When regular network Ga-O bond near the interface of a-InGa₃Zn₂O₈ with an a-HfO₂ overlayer (2.2 Å into the amorphous InGa3Zn2O8 from interface 1, total charge 0, reaction: Ga-O + HF → Ga-F + H-O) is calculated with r2SCAN+rVV10 (remark: one path at one site in one model; the bonds that change differ from those named; an end point may not be fully relaxed; the path dips below its end; the products have a lower arrangement; not checked against measurements), the energy of the reaction-path end point relative to the neutral site and HF at infinite separation is -0.30 eV.